rhombohedral ordered Sn₀.₅Ge₀.₅Se₀.₅S₀.₅ (R3m); AMSET without the carriers' screening of phonons (r2SCAN's bands fitted to HSE06's, with spin-orbit coupling); n-type Seebeck coefficient S (10¹⁹ cm⁻³, 900 K, AMSET): -199 μV/K; electron POP scattering rate at 900 K (undoped crystal): 90.1 per ps